Q: What does rev-vdW-DF2 give for the reaction IrCp(CO)2* → IrCp(CO)* + CO* on Ir(211) precovered with 5.5 H per nm² (supercell area of 1.82 nm²) (remark: this method missed its lab check on clean surfaces' barriers)?
A: The energy of the transition state relative to the gas-phase reactant is -3.56 eV and the energy of the transition state less that on the clean surface, both relative to the gas is 1.27 eV.